Calculated properties

| Compound | Symmetry | Theory | Heat of formation [eV per atom] |
|---|---|---|---|
| Ti4Li3O8 | Pmm2 | r2SCAN | -3.0 |
| Ta3Ti3N7 | R3 | r2SCAN | -1.6 |
| TaMgLaBaO6 | C2/m | r2SCAN | -3.4 |
| PdTl2As4Se8 | P-1 | r²SCAN+rVV10 | -0.2 |